Crystal & Space group & Functional & Result & experiment \\
\hline
Mg$_{2}$V$_{2}$O$_{7}$ & No. 15 & DFT-r2SCAN & electronic permittivity 3.36; ionic permittivity 3.72; refractive index 1.83; birefringence 0.084; reflectance below the gap 0.086; electronic polarisability 15.4 Å³ per formula unit & - \\
LaMgAl$_{11}$O$_{19}$ & No. 186 & DFT-r2SCAN & electronic permittivity 3.24; ionic permittivity 9.24; refractive index 1.80; birefringence 0.006; reflectance below the gap 0.081; electronic polarisability 30.4 Å³ per formula unit & LaMgAl11O19 (hexagonal, P63/mmc): refractive index 1.764 (single crystal, along c) \\
Ag$_{2}$HgSiSeS$_{3}$ & No. 8 & DFT-r2SCAN & electronic permittivity 7.26; ionic permittivity 6.54; refractive index 2.69; birefringence 0.175; reflectance below the gap 0.210; electronic polarisability 29.9 Å³ per formula unit & - \\
Mg$_{2}$ScTaO$_{6}$ & No. 146 & DFT-HSE06 & electronic permittivity 3.78; refractive index 1.94; birefringence 0.028; reflectance below the gap 0.103; electronic polarisability 12.6 Å³ per formula unit & - \\
pyrite-type GeN$_{2}$ & - & DFT-r2SCAN & electronic permittivity 6.70; ionic permittivity 8.06; refractive index 2.59; birefringence 0.000; reflectance below the gap 0.196; electronic polarisability 4.00 Å³ per formula unit & - \\
CuGaF$_{6}$ & No. 148 & r²SCAN and HSE06 & electronic permittivity 2.93; ionic permittivity 3.69; refractive index 1.71; birefringence 0.040; reflectance below the gap 0.069; electronic polarisability 8.31 Å³ per formula unit & - \\
Al$_{2}$Si$_{4}$O$_{10}$(O$_{2}$) & No. 2 & DFT-HSE06 & electronic permittivity 2.38; refractive index 1.54; birefringence 0.016; reflectance below the gap 0.045; electronic polarisability 16.1 Å³ per formula unit & - \\
RhSnSbO$_{6}$ & No. 102 & DFT-HSE06 & electronic permittivity 4.80; refractive index 2.19; birefringence 0.191; reflectance below the gap 0.139; electronic polarisability 13.8 Å³ per formula unit & - \\
Rb2TcF6 & P-3m1 & r²SCAN and HSE06 & electronic permittivity 2.24; ionic permittivity 3.71; refractive index 1.50; birefringence 0.025; reflectance below the gap 0.040; electronic polarisability 10.3 Å³ per formula unit & - \\
Mg$_{2}$SiO$_{4}$ & No. 164 & DFT-HSE06 & electronic permittivity 2.66; refractive index 1.63; birefringence 0.023; reflectance below the gap 0.058; electronic polarisability 6.21 Å³ per formula unit & Mg2SiO4 (forsterite): refractive index 1.65 (approximate mean index); Mg2SiO4 (forsterite, Pnma): size of the birefringence 0.035 (at 589 nm, gamma minus alpha) \\
SrCa$_{2}$As$_{2}$ & No. 164 & r²SCAN and r²SCAN+rVV10 & electronic permittivity 6.45; ionic permittivity 6.36; refractive index 2.54; birefringence 0.081; reflectance below the gap 0.189; electronic polarisability 23.2 Å³ per formula unit & - \\
TeSeO & No. 11 & DFT-HSE06 & electronic permittivity 9.29; refractive index 3.05; birefringence 1.329; reflectance below the gap 0.256; electronic polarisability 10.8 Å³ per formula unit & - \\